DFT results

A Zn atom (bonded to 5 O; 3.77 Å from the defect) at an O vacancy (charge 0; the missing O was bonded to 1 Ga and 3 Zn; nearest metals Zn at 1.7 Å, Ga at 1.8 Å, Zn at 2.2 Å, Zn at 3.3 Å and Zn at 3.5 Å) in low-density amorphous structure of InGaZnO₄ at 5.53 grams per cubic centimetre was studied in r2SCAN (remark: not checked against measurements; a learned potential made the glass; with the core hole its sign may differ), where its initial-state Zn 1s binding-energy shift (relative to its element's mean in the defect-free film) equals -0.25 eV and its initial-state Zn 1s binding-energy shift (relative to the same atom without the defect) equals 0.04 eV.